Within PET-OMat-S (machine-learned potential), a neutral Se vacancy (site 4 of 5) in Sn2BiSbSe5 (Cm) (36-atom cell, from the pure elements) is found to have a formation energy of 1.59 eV. A 2D form of MnPd<sub>2</sub>O<sub>6</sub> (#162) (2L) was studied in r2SCAN+rVV10, where its electron affinity equals 6.52 eV. P replacing C in Mn<sub>2</sub>ZnC (#166) (1/7 substitution) was studied in r2SCAN (remark: doubtful), where its net spin moment of the cell equals 35.17 μB. Within HISS, BaI<sub>4</sub> (#2) is found to have a calculated smallest direct gap of 2.659 eV and a hole mass (harmonic mean over directions) of 0.555 m_e. Within OFR2, Sc2SiTe (R-3m) is found to have a density of states within about 0.4 eV of the Fermi level of 0.216 states/eV per atom. Within r2SCAN+D3(BJ), Re replacing Ti in ZrTiSe<sub>4</sub> (#10) (1/4 substitution) is found to have a substitution energy of 3.65 eV. Within r2SCAN+SOC, TaGa<sub>2</sub>Al (#139) is found to have a calculated band gap of 0.00 eV. Within r2SCAN+D3(BJ), a sheet of CuC3NH4I (P-1) (2 layers) is found to have an electron affinity of 3.44 eV. Within LDA, CrAsTe (#198) is found to have a hole mass (harmonic mean over directions) of 0.369 m_e and a largest spin moment on one atom of 3.275 μB. Within PBEsol, Cs<sub>5</sub>AuP<sub>2</sub> (#166) is found to have an elastic Debye temperature of 118.3 K. CaAlF<sub>6</sub> (#225) was studied in r2SCAN, where its formation energy equals -3.41 eV per atom. Within PBEsol, MnFe<sub>3</sub>Ni<sub>8</sub> (#69) is found to have a density of states within about 0.4 eV of the Fermi level of 1.038 states/eV per atom, a spin polarisation near the Fermi level of -26.64 % and a largest spin moment on one atom of 2.845 μB. Re replacing Sn in chalcopyrite cadmium tin diphosphide (#122) (1/10 substitution) was studied in r2SCAN+rVV10, where its net spin moment of the cell equals 1 μB and its largest spin moment on one atom equals 0.442 μB. Within r2SCAN, Se substituting for P in Pa3P4 (I-43d) (1 in 16) is found to have a substitution energy of -0.18 eV. Within vdW-DF, the Hf<sub>3</sub>Ni<sub>2</sub>Zn<sub>9</sub> (001) surface (#71) (slab thickness = 10.9 Å) is found to have a density of states within about 0.2 eV of the Fermi level of 0.613 states/eV per atom. Within r2SCAN, VSnO<sub>4</sub> (#65) is found to have a volume of 10.9 Å³ per atom. Experiment gives TiGe2 (Fddd) a band gap of 0 eV (metallic, no gap). Within r2SCAN, TiGe2 (Pnma) is found to have a calculated band gap of 0.00 eV. Within r2SCAN, the YSc<sub>2</sub>Al<sub>6</sub> (10-10) surface (#191) (slab thickness = 13.4 Å) is found to have a density of states within about 0.2 eV of the Fermi level of 0.506 states/eV per atom. Within r2SCAN, BaAuPb6 (P4/mmm) is found to have a volume of 33.6 Å³ per atom. the InAlSe<sub>2</sub> (100) surface (#2) (slab thickness = 4.9 Å) was studied in HISS, where its calculated smallest direct gap equals 2.211 eV. the Mg<sub>2</sub>STe (110) surface (#122) (slab thickness = 10.7 Å) was studied in HISS (remark: doubtful: it includes the strain energy of another functional's geometry), where its surface energy equals 0.49 J/m². Within optB88-vdW, zirconium(IV) selenide (#12) (remark: doubtful: it includes the strain energy of another functional's geometry) is found to have a formation energy of -1.28 eV per atom. the LaIrNi<sub>2</sub> (11-20) surface (#160) (slab thickness = 6.3 Å) was studied in HSE06, where its calculated band gap equals 0.00 eV. the Fe<sub>4</sub>Ni<sub>5</sub> (010) surface (#71) (slab thickness = 8.8 Å) was studied in PBEsol, where its mean distance to the nearest neighbour equals 2.393 Å and its shortest distance between two atoms equals 2.320 Å.